First-principles data

[GAM] AuCuBr6 in R-3, under biaxial strain of -3% in the (0001) plane: volume = 29.3 Å³/atom